Calculated properties

Q: What does r2SCAN meta-GGA give for CeIr2P2 in P4/nmm?
A: The logarithmic volume derivative of the magnetic moment is 2.87 and the bulk modulus of elasticity is 188 GPa.